[HSE06 ΔSCF on r²SCAN geometries] antiferrodistortive SrTiO3, H–vacancy defect pair (H_{i}–V_{Ti}), charge -3, atom: Sr with 12 O at 2.55 to 3.01 Å, 3.2 Å from the defect (remark: such values missed their lab check, which had only other elements): core-level Sr 3d binding-energy shift (relative to the perfect crystal) = 0.03 eV